Computed values

[r2SCAN+rVV10] bare ruthenium(0001), reaction Hf(NMe2)4 → C8H23HfN4* + H* (by C-H scission; Hf(NMe2)4 = tetrakis(dimethylamido)hafnium) at a full inhibitor layer of iodoethane (bound by EtI → C2H4* + I* + ½ H2; 2.5 per nm²), less one molecule per cell,, cell footprint 1.57 nm² (remark: not checked against measurements; the inhibitors move aside, over an unknown barrier): apparent activation energy relative to the separated reactants = -0.72 eV, Ea from the adsorbed state = 0.55 eV, shift of the transition-state energy by the inhibitor, inhibited less uninhibited surface, each at its best site = 2.85 eV
[r2SCAN+rVV10] amorphous SiO2 with 4.1 OH per nm², reaction O-H* + ZnEt2 → O-ZnEt* + C2H6 (ZnEt2 = diethylzinc) at a full inhibitor layer of (dimethylamino)trimethylsilane (bound by SiMe3(NMe2) + H* → SiC3H9* + C2H7N; 2.8 per nm²), 1.45 nm² cell (remark: not checked against measurements; one patch of a glass that a learned potential made; the slab has a lower form): apparent activation energy relative to the separated reactants = 0.41 eV, Ea from the adsorbed state = 0.99 eV, reaction energy from the separated reactants to the adsorbed products = -1.50 eV, ΔE, separated reactants → separated products = -1.26 eV